Mg2Ir5BeB2 (space group P4/mbm) by r2SCAN => magnetic moment 0.00 μB per atom
Li4HgCd3S6 (space group P42cm) by derived from HSE06, and from the study of doping limits (r²SCAN+rVV10, against HSE06's band edges) => separation of the n-type and p-type Fermi-level pinning energies 0.69 eV
TaPd9In2 (space group P4/mmm), (113) surface by r2SCAN => E_vac − EF 4.74 eV
CuSc6Hf2N9 (space group R-3m) by r2SCAN => calculated energy gap 0.32 eV